Simulation summary

crystal & symmetry & method & result \\
\hline
cesium mercury indium iodide CsHgInI6 & P312, #149 & DFT-LDA & elastic stiffness constant C33 12.12 GPa; elastic stiffness constant C44 5.45 GPa; isotropic Poisson ratio (VRH) 0.379; polycrystalline longitudinal sound velocity 1.910 km s⁻¹; speed of sound (shear waves, polycrystal) 0.843 km s⁻¹; θD from the mean sound velocity 79.25 K \\
potassium lanthanum strontium fluoride KLaSrF6 & P3, #143 & GGA-PBEsol & elastic stiffness constant C33 117.8 GPa; elastic stiffness constant C44 28.81 GPa; isotropic Poisson ratio (VRH) 0.289; polycrystalline longitudinal sound velocity 4.655 km s⁻¹; speed of sound (shear waves, polycrystal) 2.536 km s⁻¹; θD from the mean sound velocity 341.7 K \\
lithium gold titanium sulfide Li2Au2TiS4 & I-42m, #121 & GGA-PBEsol & elastic stiffness constant C33 33.45 GPa; elastic stiffness constant C44 7.57 GPa; highest Γ-point phonon frequency of the simulation cell 415.3 cm^-1; isotropic Poisson ratio (VRH) 0.320; polycrystalline longitudinal sound velocity 3.300 km s⁻¹; speed of sound (shear waves, polycrystal) 1.697 km s⁻¹ \\
TiNb2Si2 & P4/mbm & GGA-PBEsol & elastic stiffness constant C33 323.1 GPa; elastic stiffness constant C44 150.1 GPa; isotropic Poisson ratio (VRH) 0.222; polycrystalline longitudinal sound velocity 7.655 km s⁻¹; speed of sound (shear waves, polycrystal) 4.575 km s⁻¹; θD from the mean sound velocity 607.5 K \\
ZrWIr6 intermetallic & P4/mmm, #123 & GGA-PBEsol & elastic stiffness constant C33 566.6 GPa; elastic stiffness constant C44 266.2 GPa; isotropic Poisson ratio (VRH) 0.236; polycrystalline longitudinal sound velocity 5.576 km s⁻¹; speed of sound (shear waves, polycrystal) 3.278 km s⁻¹; θD from the mean sound velocity 441.0 K \\
MoNi3Zn2 intermetallic & P4/mmm, #123 & GGA-PBEsol & elastic stiffness constant C33 238.0 GPa; elastic stiffness constant C44 136.1 GPa; isotropic Poisson ratio (VRH) 0.302; polycrystalline longitudinal sound velocity 5.813 km s⁻¹; speed of sound (shear waves, polycrystal) 3.093 km s⁻¹; θD from the mean sound velocity 450.9 K \\
Mg2Y3Li intermetallic & P4/mmm, #123 & GGA-PBEsol & elastic stiffness constant C33 54.52 GPa; elastic stiffness constant C44 33.24 GPa; isotropic Poisson ratio (VRH) 0.254; polycrystalline longitudinal sound velocity 4.509 km s⁻¹; speed of sound (shear waves, polycrystal) 2.588 km s⁻¹; θD from the mean sound velocity 288.8 K \\
WV2S6 & R-3 & r²SCAN+rVV10 & elastic stiffness constant C33 44.61 GPa; elastic stiffness constant C44 15.64 GPa; isotropic Poisson ratio (VRH) 0.210 \\
ordered In0.4Al0.6As & I-4m2, #119 & r²SCAN & elastic stiffness constant C33 100.9 GPa; elastic stiffness constant C44 48.77 GPa; isotropic Poisson ratio (VRH) 0.268; empirical-model Hv 5.695 GPa; polycrystalline longitudinal sound velocity 5.106 km s⁻¹; speed of sound (shear waves, polycrystal) 2.875 km s⁻¹ \\
ordered Si0.5Ge0.5SSe & P-3m1, #164 & rVV10 & elastic stiffness constant C33 35.55 GPa; elastic stiffness constant C44 7.09 GPa; isotropic Poisson ratio (VRH) 0.307 \\
lanthanum gold arsenide LaAuAs & P6_3/mmc, #194 & HSE & elastic stiffness constant C33 113.2 GPa; elastic stiffness constant C44 47.68 GPa; isotropic Poisson ratio (VRH) 0.279; polycrystalline longitudinal sound velocity 4.001 km s⁻¹; speed of sound (shear waves, polycrystal) 2.216 km s⁻¹; θD from the mean sound velocity 255.6 K \\
calcium platinum indium nitride Ca2PtInN & P4/mmm, #123 & HSE & elastic stiffness constant C33 167.1 GPa; elastic stiffness constant C44 51.73 GPa; isotropic Poisson ratio (VRH) 0.288; polycrystalline longitudinal sound velocity 4.300 km s⁻¹; speed of sound (shear waves, polycrystal) 2.346 km s⁻¹; θD from the mean sound velocity 288.2 K \\